Task: estimate the r2SCAN meta-GGA result for an O atom (bonded to 1 In, 1 Ga and 2 Zn; 3.00 Å from the defect) at interstitial H (charge +1; as a hydroxyl; nearest metals Zn at 2.3 Å, Ga at 2.5 Å, Zn at 2.6 Å, Ga at 2.7 Å and Zn at 3.4 Å) in amorphous InGaZnO4 (a-InGaZnO4) (remark: not checked against measurements; a learned potential made the glass; without the cell's charged background, about 0.2 eV higher per unit of positive charge; with the core hole its sign may differ).
Answer: initial-state O 1s binding energy relative to the average for oxygen in the defect-free film -0.03 eV and initial-state chemical shift of the O 1s XPS binding energy from the same atom's defect-free value 0.19 eV